- SrFe2PAs (I4mm), lead at the arsenic position, 1 in 5: DFT (r2SCAN) N(E) within ~0.4 eV of EF 0.683 states/eV per atom
- K2TeBr4I2 (C2/m), neutral iodine on the tellurium site, 36-atom cell: PBEsol+D3(BJ) M_tot per cell 1 Bohr magnetons, highest spin moment of any atom 0.336 Bohr magnetons
- BaLa2ZnS5 (I4/mcm), hafnium at the lanthanum position, 1 in 8: PBEsol+U (remark: doubtful) M_tot per cell 0.097 Bohr magnetons, highest spin moment of any atom 0.035 Bohr magnetons
- Cs2Mn3Te4 (Ibam): r2SCAN+rVV10 (remark: not the ground state) highest spin moment of any atom 4.588 Bohr magnetons